Calculated properties

## scandium and phosphorus co-doped Hf<sub>0.5</sub>Zr<sub>0.5</sub>O<sub>2</sub>, antipolar orthorhombic phase (Pbca), at 9.38% and 9.38% of cation sites, respectively, 0 GPa, Hf<sub>13</sub>Zr<sub>13</sub>Sc<sub>3</sub>P<sub>3</sub>O<sub>64</sub> quasirandom supercell, single configuration
r2SCAN+rVV10 results
ECN(Sc): 6.3
mean Sc bond length: 2.152 angstrom
ECN(Hf): 6.5
mean Hf bond length: 2.123 angstrom
ECN(Zr): 6.4
mean Zr bond length: 2.133 angstrom

## Hf(NH2)Cp2Cl adsorbed on Hf/N-terminated HfN(100)
RPBE//rev-vdW-DF2 results
remark: the same calculation in rev-vdW-DF2 missed its lab check
formation energy relative to Hf(s), CH<sub>4</sub>(g), HCl(g), NH<sub>3</sub>(g) and H<sub>2</sub>(g): 8.99 eV

## gaseous Se(vinyl), name: vinylselenium
binary-encounter-Bethe (BEB) theory on G0W0 levels//ωB97X-D3(BJ) results
remark: not checked against measurements
Maxwellian-averaged ionization rate coefficient at an electron temperature of 2 eV: 5.2e-16 m³/s
Maxwellian-averaged ionization rate coefficient at an electron temperature of 3 eV: 3.4e-15 m³/s
Maxwellian-averaged ionization rate coefficient at an electron temperature of 5 eV: 1.8e-14 m³/s
Maxwellian-averaged ionization rate coefficient at an electron temperature of 10 eV: 8.1e-14 m³/s

## InAl7N8 (Cm), Au on In's site, an ordered alloy
r2SCAN meta-GGA results
shortest Au–N bond length, q = +2: 2.05 angstrom
off-center displacement of Au (charge state +2): 0.04 angstrom
shortest Au–N bond length, q = +1: 2.11 angstrom
off-center displacement of Au (charge state +1): 0.02 angstrom
shortest Au–N bond length, q = 0: 2.09 angstrom
off-center displacement of Au (charge state 0): 0.16 angstrom